RbNaLu2Se4 (#166) was studied in r2SCAN+rVV10, where its reaction energy for release of solid selenium equals 3.86 eV per Se atom and its first-step mass loss due to Se release equals 20.4 %.